DFT results

Formula; Symmetry; Case; Theory; Remark; Result
stannite Cu₂ZnGeSe₄; I4̄2m; -; PBEsol; -; lowest optical phonon at the zone centre (negative if imaginary) 59.40 cm⁻¹
Al₄P₃As; P4̄m2; -; PBEsol; -; "lowest optical phonon at the zone centre (negative if imaginary) 92.77 cm⁻¹; mean electronic relative permittivity 8.584; long-wavelength refractive index (mean over directions) 2.930"
Hg₃S₂Se; Pmn2₁; -; PET-OMAD-S (machine-learned potential); -; lowest optical phonon at the zone centre (negative if imaginary) 14.45 cm⁻¹
Sr₄Cu₂N; I4/mmm; -; PBEsol; -; lowest optical phonon at the zone centre (negative if imaginary) 45.52 cm⁻¹
VMnGa; I4mm; with the lattice vectors of VMnAl; HSE06; -; lowest optical phonon at the zone centre (negative if imaginary) 194.0 cm⁻¹
HgCd3O4; Pmmm; +3% uniaxial strain along [010], other dimensions held; r2SCAN; -; lowest optical phonon at the zone centre (negative if imaginary) 71.27 cm⁻¹
AlB2-type CrB₂; -; -; PBEsol; -; lowest optical phonon at the zone centre (negative if imaginary) 423.9 cm⁻¹
CaMg₅P₄; P3̄m1; (0001) in-plane biaxial strain of +0.8%; SevenNet-l3i5+D3(BJ) (machine-learned potential); -; lowest optical phonon at the zone centre (negative if imaginary) 84.79 cm⁻¹
KGaSnS4; I-4; -; HSE06; -; lowest optical phonon at the zone centre (negative if imaginary) 71.14 cm⁻¹
Ca₂TeF₂; I4/mmm; -; PET-MAD-S 1.6 (machine-learned potential); -; "lowest optical phonon at the zone centre (negative if imaginary) 94.98 cm⁻¹; mean lattice thermal conductivity at 300 K 5.897 W/(m K); lattice thermal conductivity across the c axis at 300 K 6.807 W/(m K); lattice thermal conductivity along the c axis at 300 K 4.079 W/(m K); mean lattice thermal conductivity at 300 K with a single isotope of each element 5.998 W/(m K)"
CsAgCaH₄; I4mm; -; PET-OMAD-S+D3(BJ) (machine-learned potential); doubtful: it relaxed to a cell whose proportions differ from the given one's by over 8%; lowest optical phonon at the zone centre (negative if imaginary) -631.3 cm⁻¹
Na₄ZnAs₂; R3̄m; biaxially strained by -2.4% in the (0001) plane, cell otherwise fixed; r2SCAN; -; lowest optical phonon at the zone centre (negative if imaginary) 41.82 cm⁻¹
Ca₃PtO₄; I4/mmm; -; r2SCAN; -; lowest optical phonon at the zone centre (negative if imaginary) -170.9 cm⁻¹
TaSnSSe₃; P3m1; applied [112̄0]–[11̄00] shear of +1.5%; rVV10; -; lowest optical phonon at the zone centre (negative if imaginary) 22.30 cm⁻¹
SrAgLaIn; P4mm; -; PBEsol; -; lowest optical phonon at the zone centre (negative if imaginary) 73.37 cm⁻¹
Al₅P₂As₂Sb; R3m; at p = 1.5 GPa; r2SCAN; -; lowest optical phonon at the zone centre (negative if imaginary) 47.81 cm⁻¹